Nb2Sn (I4/mmm); LDA; density of states within about 0.2 eV of the Fermi level: 0.487 states/eV per atom; mean Fermi velocity: 4.511 10⁵ m/s
Ti4In (Immm); PBEsol (remark: without LO-TO splitting); highest zone-center phonon frequency: 263 cm-1